crystal & space group & system & theory & remark & E_vac − E_CBM [eV] \\
\hline
trigonal Ba2CaTe3(10-11) slab & P-3m1 & top layer half a layer of Ca, then Te, from the bulk band edges & r2SCAN+rVV10 & - & 2.6 \\
tetragonal Y2Be2GeO7(101) slab & P-421m & top layer BeO (out of BeO2), then O (out of BeO2) and YO, from the bulk band edges & hybrid DFT (HSE06) & - & 1.8 \\
trigonal Na3InCl6(0001) slab & P-31c & top layer Na, then 3 Cl, from the bulk band edges & r2SCAN+rVV10 & - & 4.7 \\
hexagonal BaSrAs2(10-10) slab & P-62m & top layer Ba, then 2 As, from the bulk band edges & hybrid DFT (HSE06) & - & 2.2 \\
orthorhombic Ag2SbBS4(110) slab & Pmn21 & top layer Sb, then S, from the bulk band edges & hybrid DFT (HSE06) & - & 3.8 \\
Li2O & Fm-3m & (110) surface, ending in half a plane of Li2O over Li2O, from the bulk band edges & DFT (r2SCAN) & - & -0.8 \\
tetragonal AgZn2GaS4(101) slab & I-42m & top layer half a layer of Ag, then S, from the bulk band edges & DFT (r2SCAN) & - & 4.0 \\
monoclinic Sr3W2O9(10-2) slab & C2/c & top layer O, then O, from the bulk band edges & DFT (r2SCAN) & - & 3.7 \\
rhombohedral Sc2(SO4)3 (scandium sulphate) & R-3c & (0001) slab, top layer Sc, then 3 O, from the bulk band edges & DFT (r2SCAN) & - & 2.8 \\
monoclinic Ge4SeS3(001) slab & Pm & top layer S, then Ge, Ge, S and Se, from the bulk band edges & hybrid DFT (HSE06) & - & 4.0 \\
orthorhombic Na2ZnS2(010) slab & Ibam & top layer Na, then S, from the bulk band edges & hybrid DFT (HSE06) & - & 1.8 \\
Ga2Si2O7 & P21/c & (100) surface, ending in O over Ga, O and Si, from the bulk band edges & DFT (r2SCAN) & - & 4.4 \\
trigonal SrZnPdF6(10-11) slab & P312 & top layer F, then F and Pd, from the bulk band edges & DFT (r2SCAN) & - & 4.4 \\
In2Te5(I) & Cc & (010) surface, ending in Te over Te and Te, from the bulk band edges & r2SCAN+rVV10 & - & 4.2 \\
beta-gadolinium molybdate(201) slab & P-421m & top layer O (out of 3 O), then O, O, Gd, 2 O (out of 3 O) and O, from the bulk band edges & DFT (r2SCAN) & - & 4.0 \\
Ca2CoWO6 & P21/c & (001) surface, ending in half a plane of Ca2O2 over 2 O, from the bulk band edges & r2SCAN+U & - & 1.1 \\
corundum-type Mg4Ta2O9(10-10) slab & P-3c1 & top layer Mg2O2, then O, from the bulk band edges & DFT (r2SCAN) & - & 1.5 \\
Bi3NbO7 & C2221 & (110) surface, ending in half a plane of O over Bi, Bi, half a plane of O and O, from the bulk band edges & DFT (r2SCAN) & - & 2.8 \\
orthorhombic InAl4Sb5(010) slab & Imm2 & top layer AlSb, then AlSb, AlSb and AlSb, from the bulk band edges & r2SCAN+rVV10 & - & 3.6 \\
monoclinic Sr2NbMoO6(11-1) slab & C2/m & top layer O, then NbMoO2, from the bulk band edges & r2SCAN+U & - & 2.4 \\
K2PtCl6-type rubidium hexachlorozirconate(331) slab & - & top layer 2 Cl (out of RbCl3), then RbCl (out of RbCl3) and Zr, from the bulk band edges & r2SCAN+rVV10 & - & 3.6 \\
orthorhombic BaCu2Ge2O7(011) slab & Pnma & top layer half a layer of O, then half a layer of O and Ge, from the bulk band edges & hybrid DFT (HSE06) & - & 3.4 \\
LaRhO3 & Pnma & (010) surface, ending in half a plane of Rh over O, from the bulk band edges & DFT (r2SCAN) & - & 5.0 \\
monoclinic Ag3P11(11-1) slab & Cm & top layer half a layer of Ag, then AgP, from the bulk band edges & DFT (r2SCAN) & - & 3.9 \\
YAl7N8 & Cm & (021) surface, ending in YAl3N4 over N, from the bulk band edges & hybrid DFT (HSE06) & - & 0.2 \\
orthorhombic HfZrO4 (hafnium zirconate) & Cmmm & (110) slab, top layer O, then Hf, from the bulk band edges & DFT (r2SCAN) & - & 3.7 \\
orthorhombic BaSm2CoO5(100) slab & Immm & top layer BaSm2CoO5, then BaSm2CoO5, from the bulk band edges & r2SCAN+U & 4f levels left out & 1.2 \\
BaLa2S4 & Pnma & (001) surface, ending in S over S and Ba, from the bulk band edges & r2SCAN+rVV10 & - & 3.9 \\
red zinc diphosphide(101) slab & - & top layer ZnP, then P, from the bulk band edges & hybrid DFT (HSE06) & - & 3.6 \\
cubic Cd7ZnTe8(210) slab & F-43m & top layer Te (out of 3 Te), then Te, from the bulk band edges & r2SCAN+rVV10 & - & 4.7 \\
AgZn2AlTe4 & I-42m & (110) surface, ending in AgAlTe2 over Te, from the bulk band edges & hybrid DFT (HSE06) & - & 3.5 \\
tetragonal Sr4As2O(103) slab & I4/mmm & top layer half a layer of Sr, then As, from the bulk band edges & r2SCAN+rVV10 & - & 0.6 \\